Simulation summary

With MACE-MPA-0 (machine-learned potential), we obtain for ordered VSe₁.₇₅S₀.₂₅ (P3m1) (remark: doubtful: it includes the strain energy of another functional's geometry) a mixing enthalpy with respect to P-3m1 VSe₂ and P-3m1 VS₂ of 2.202 meV/atom.